Computed values

Within r2SCAN+rVV10, Ir/Cu(100) (single adatom, 3% biaxial tensile strain) (remark: not checked against measurements) is found to have a lowest hopping diffusion barrier of 1.202 eV and an activation barrier for atomic exchange between the adatom and the surface layer of 0.388 eV.